{"compound": "YNi₄B", "space_group": "P6/mmm", "system": "under 7.5 GPa", "method": "r2SCAN", "volumetric change [%]": -3.909}
{"compound": "ordered Ta₀.₅Nb₀.₅C", "space_group": "P6̄m2", "system": "under 20 GPa", "method": "r2SCAN", "volumetric change [%]": -5.420}
{"compound": "Fe7Co5PtNi", "space_group": "P4mm", "system": "at 10 GPa", "method": "r2SCAN", "volumetric change [%]": -4.484}
{"compound": "AlCrRh₄Ga₂", "space_group": "P4/mmm", "system": "under 12 GPa", "method": "PBEsol", "volumetric change [%]": -4.822}
{"compound": "tungsten disulphide", "space_group": "P6̄m2", "system": "under 1.5 GPa", "method": "HSE06+D3", "volumetric change [%]": -3.455}
{"compound": "Tl₄MnSnF₁₂", "space_group": "R3̄m", "system": "under 8 GPa", "method": "PBEsol", "volumetric change [%]": -18.35}
{"compound": "Ta8SeS3", "space_group": "I4mm", "system": "at 3 GPa", "method": "r2SCAN+D3(BJ)", "volumetric change [%]": -3.003}
{"compound": "oxygen", "space_group": "P4₂/mnm", "system": "under 6 GPa", "method": "HSE06+D3", "volumetric change [%]": -33.67}
{"compound": "Pd₉AgBi₂", "space_group": "P4/mmm", "system": "under 4 GPa", "method": "r2SCAN", "volumetric change [%]": -2.502}
{"compound": "PdCo3GeSi3", "space_group": "R3", "system": "at 10 GPa", "method": "r2SCAN", "volumetric change [%]": -4.292}
{"compound": "YWO₄", "space_group": "I4₁/a", "system": "under 9 GPa", "method": "r2SCAN", "volumetric change [%]": -6.138}
{"compound": "Mg₂Al₂Se₅", "space_group": "P3̄m1", "system": "under 2 GPa", "method": "HSE06+D3", "volumetric change [%]": -4.747}
{"compound": "GeSi₆C₃", "space_group": "R3m", "system": "under 3 GPa", "method": "r2SCAN+rVV10", "remark": "doubtful: the cell's symmetry or starting geometry may have kept it from a lower structure", "volumetric change [%]": -4.574}
{"compound": "LaIrCoO6", "space_group": "P312", "system": "at 4 GPa", "method": "PBEsol", "volumetric change [%]": -2.548}
{"compound": "Pt₂NiAl₃", "space_group": "P4̄m2", "system": "under 16 GPa", "method": "r2SCAN", "volumetric change [%]": -8.436}
{"compound": "CaYB2S6", "space_group": "R-3", "system": "at 0.5 GPa", "method": "r2SCAN", "volumetric change [%]": -1.024}
{"compound": "tetrabromomethane", "space_group": "I4̄2m", "system": "under 2 GPa", "method": "HSE06+D3", "volumetric change [%]": -20.41}
{"compound": "Sc₅P₄S", "space_group": "I4/mmm", "system": "under 9 GPa", "method": "r2SCAN", "volumetric change [%]": -7.277}
{"compound": "NbPt₄Se₈Te₂", "space_group": "P3m1", "system": "under 2 GPa", "method": "r2SCAN+D3(BJ)", "volumetric change [%]": -5.307}
{"compound": "tantalum(IV) sulfide", "space_group": "R3̄m", "system": "under 4 GPa", "method": "r2SCAN+D3(BJ)", "volumetric change [%]": -6.738}
{"compound": "Ca₂PdAu₃In₂", "space_group": "P3m1", "system": "under 4 GPa", "method": "r2SCAN", "volumetric change [%]": -4.474}
{"compound": "CoPd₄Zn", "space_group": "P4/mmm", "system": "under 3 GPa", "method": "PBEsol", "volumetric change [%]": -1.489}
{"compound": "Zr₂CuAsP", "space_group": "P3m1", "system": "under 2.5 GPa", "method": "r2SCAN", "volumetric change [%]": -1.734}
{"compound": "In3GaP4", "space_group": "R-3m", "system": "at 3 GPa", "method": "r2SCAN", "volumetric change [%]": -3.148}
{"compound": "Ga₄NP₃", "space_group": "P3m1", "system": "under 3 GPa", "method": "r2SCAN", "volumetric change [%]": -2.832}
{"compound": "CeIrAl4Ga2", "space_group": "P4/mmm", "system": "at 6 GPa", "method": "r2SCAN", "volumetric change [%]": -4.952}
{"compound": "AgGaTe2", "space_group": "I-42d", "system": "at 2 GPa", "method": "HSE06", "volumetric change [%]": -4.007}
{"compound": "chalcopyrite ZnGeAs2", "space_group": "I-42d", "system": "at 1 GPa", "method": "HSE06", "volumetric change [%]": -1.387}
{"compound": "Hg₂Zn₃Se₄Te", "space_group": "R3m", "system": "under 4 GPa", "method": "HSE06", "volumetric change [%]": -6.236}
{"compound": "Ga₂AlN₂P", "space_group": "P3m1", "system": "under 20 GPa", "method": "r2SCAN", "volumetric change [%]": -10.89}
{"compound": "C₆H₄ClNO", "space_group": "P2₁", "system": "under 1 GPa", "method": "r2SCAN+D3(BJ)", "remark": "doubtful", "volumetric change [%]": -9.953}
{"compound": "MoWIr₆Ge₈", "space_group": "R3", "system": "under 16 GPa", "method": "r2SCAN", "volumetric change [%]": -9.166}